Simulation summary

Na2SeO4 (Fddd), neutral Se vacancy, 28-atom cell by DFT (PBE) → theoretical widest band gap in the vicinity of the Fermi level 1.864 eV, theoretical occupied-unoccupied gap 1.864 eV